At the ωB97M-V//r2SCAN+rVV10 level, the reaction MgCl2(NMe3)2* + 2 H* (on O) → Mg vacancy holding 2 H + MgCl2(NMe3)2(g) at a top Mg atom (originally bonded to 5 O) on clean MgO(100) (1.41 nm² cell) (remark: not checked against measurements; a state may be metastable) shows an E_des of the etch product of 1.98 eV. According to RPBE//r2SCAN+rVV10, the reaction FeBr* + 2 F* → Fe vacancy + FeF2Br(g) at a top Fe atom (originally bonded to 5 F) on (01-12) FeF3 at the fivefold site (1.33 nm² cell) (remark: not checked against measurements; a state may be metastable) has an E_des of the etch product of 2.03 eV. According to HSE06-D3(BJ)//r2SCAN+rVV10, the reaction CdCl2* → Cd vacancy + CdCl2(g) at a top Cd atom (originally bonded to 7 F) on CdF2(111) surface (1.50 nm² cell) (remark: not checked against measurements) has an E_des of the etch product of 4.15 eV. According to ωB97M-V//r2SCAN+rVV10, the reaction Hf(CF3COO)2* + 2 F* → Hf vacancy + HfF2(CF3COO)2(g) at a top Hf atom (originally bonded to 6 F; already out on the surface, 6.3 Å from its lattice site) on fluorinated monoclinic HfO2(-111), with 18.3 F per nm² (in a rebuilt form of the surface, 1.31 nm² cell) (remark: not checked against measurements; the surface has many rebuilt forms, and lower ones may exist; the surface is metastable, as it has a lower form) has an E_des of the etch product of 3.80 eV. According to rev-vdW-DF2//r2SCAN+rVV10, the reaction Sn(CO)* + 4 F* → Sn vacancy + SnF4(CO)(g) at a top Sn atom (originally bonded to 5 O and 1 F) on fluorinated rutile SnO2(110), with 9.3 F per nm² (1.29 nm² cell) (remark: not checked against measurements; a state may be metastable; sensitive to the slab's thickness) has an E_des of the etch product of 3.21 eV. According to RPBE//r2SCAN+rVV10, the reaction Zr(C2H5)3* + F* → Zr vacancy + ZrF(C2H5)3(g) at a top Zr atom (originally bonded to 6 F) on amorphous ZrF4 (1.39 nm² cell) (remark: not checked against measurements; one site of one small amorphous model) has an E_des of the etch product of 0.54 eV. At the r2SCAN+rVV10 level, the reaction AlCl3(CO)* + 3 H* (on O) → Al vacancy holding 3 H + AlCl3(CO)(g) at a top Al atom (originally bonded to 3 O) on clean amorphous Al2O3 surface (1.11 nm² cell) (remark: not checked against measurements; a state may be metastable; one patch of a glass that a learned potential made) shows an E_des of the etch product of 2.85 eV. At the RPBE//r2SCAN+rVV10 level, the reaction Sn(DME)* + 4 F* → Sn vacancy + SnF4(DME)(g) (DME = 1,2-dimethoxyethane) at a top Sn atom (originally bonded to 6 F) on SnF4(001) surface (1.65 nm² cell) (remark: not checked against measurements) shows an E_des of the etch product of 1.26 eV. At the ωB97M-V//r2SCAN+rVV10 level, the reaction Mg(N2H4)* + 2 F* → Mg vacancy + MgF2(N2H4)(g) at a top Mg atom (originally bonded to 5 F) on MgF2(110) (1.58 nm² cell) (remark: not checked against measurements) shows an E_des of the etch product of 6.71 eV. According to HSE06-D3(BJ)//r2SCAN+rVV10, the reaction In(SCH3)* + 2 F* → In vacancy + InF2(SCH3)(g) at a top In atom (originally bonded to 6 F) on InF3(01-12) surface (1.17 nm² cell) (remark: not checked against measurements) has an E_des of the etch product of 4.75 eV. At the ωB97M-V//r2SCAN+rVV10 level, the reaction Cu(THF)* + Cl* → Cu vacancy + CuCl(THF)(g) at a top Cu atom (originally bonded to 3 Cl) on CuCl(110) (1.60 nm² cell) (remark: not checked against measurements; the whole slab distorted, so it may not be the real surface) shows an E_des of the etch product of 2.25 eV. According to ωB97M-V//r2SCAN+rVV10, the reaction YBr3* → Y vacancy + YBr3(g) at a top Y atom (originally bonded to 8 F) on YF3(010) (1.66 nm² cell) (remark: not checked against measurements) has an E_des of the etch product of 6.54 eV. According to RPBE//r2SCAN+rVV10, the reaction Cu(PMe3)2* + I* → Cu vacancy + CuI(PMe3)2(g) at a top Cu atom (originally bonded to 3 I) on CuI(110) surface (1.52 nm² cell) (remark: not checked against measurements; includes a rearrangement of the surface; the vacancy's form may be peculiar to r2SCAN+rVV10) has an E_des of the etch product of -0.09 eV. According to ωB97M-V//r2SCAN+rVV10, the reaction LaBr3* → La vacancy + LaBr3(g) at a top La atom (originally bonded to 8 Cl) on LaCl3(10-10) (1.96 nm² cell) (remark: not checked against measurements) has an E_des of the etch product of 5.48 eV. At the ωB97M-V//r2SCAN+rVV10 level, the reaction NiH* + F* → Ni vacancy + NiHF(g) at a top Ni atom (originally bonded to 5 F) on NiF2(110) (1.20 nm² cell) (remark: not checked against measurements; a structure isn't fully relaxed) shows an E_des of the etch product of 5.25 eV. According to HSE06-D3(BJ)//r2SCAN+rVV10, the reaction YCl3(CH3CN)2* + 3 H* (on O) → Y vacancy holding 3 H + YCl3(CH3CN)2(g) at a top Y atom (originally bonded to 5 O) on clean Y2O3(111) slab with the bixbyite structure (1.94 nm² cell) (remark: not checked against measurements; a state may be metastable) has an E_des of the etch product of 6.14 eV.